With SCAN, we obtain for Nb3V2Zn (space group Cmmm, #65) a DOS within ~0.4 eV of EF of 1.156 states/eV per atom.